compound & space group & case & theory & result \\
\hline
4H-carborundum & - & P_{C} center, at the 2a Wyckoff position with 4 Si nearest neighbours, average distance 1.89 Å & HSE06 hybrid DFT & minimum P–Si interatomic distance in charge state 0 2.15 Å; off-center displacement of P (charge state 0) 0.01 Å \\
Si2ON2 & Cmc21 & P on O's site & r2SCAN meta-GGA & minimum P–Si interatomic distance in charge state 0 2.16 Å; off-center displacement of P (charge state 0) 0.92 Å; minimum P–Si interatomic distance in charge state -1 2.10 Å; off-center displacement of P (charge state -1) 0.93 Å \\